Computed values

[transition-state theory on rev-vdW-DF2//r2SCAN+rVV10] bare Ru(0001), reaction AlEt3 → AlEt2* + Et* (AlEt3 = triethylaluminium) at a full inhibitor layer of butanethiol (bound by BuSH → C4H9S* + ½ H2; 5.7 per nm²), 1.57 nm² cell, gas at 10 Pa (remark: not checked against measurements; from a constrained structure, not a true saddle; the inhibitors move aside, over an unknown barrier; with estimated vibrations): lg(k/s⁻¹) for the reaction starting from the adsorbed state, 250 °C = -25.3
[transition-state theory on HSE06-D3(BJ)//r2SCAN+rVV10] a-Ta2O5 (4.7 OH nm⁻²) bearing Ru(chd)(CO)2* from Ru(chd)(CO)3 → Ru(chd)(CO)2* + CO, H2 adsorbed, A = 1.27 nm², P = 10 Pa (remark: not checked against measurements; one patch of a glass that a learned potential made; the precursor's own reaction is doubtful; the slab has a lower form): log10 of the equilibrium site occupancy (fraction of sites) by the intact molecule at 250 °C, neglecting reactions = -7.2